HSE06 run on polar orthorhombic HfO₂ (space group No. 29), silicon incorporated on the hafnium sublattice complexed with zirconium incorporated on the hafnium sublattice, charge -1, spin 1/2, about C1 symmetry, nucleus: O with 3 Hf at 2.08 to 2.14 Å, 2.61 Å from the atom with the most spin (remark: the electron may be partly the host's own) finished: net p spin on the atom (in its PAW sphere) = 0.023 electrons
HSE06 run on corundum (Al₂O₃), carbon incorporated on the aluminum sublattice complexed with lanthanum incorporated on the aluminum sublattice, charge 0, spin 1/2, about C1 symmetry, nucleus: O with 1 C at 1.34 Å and 2 Al at 1.90 to 2.05 Å, 1.34 Å from the atom with the most spin finished: net p spin on the atom (in its PAW sphere) = 0.046 electrons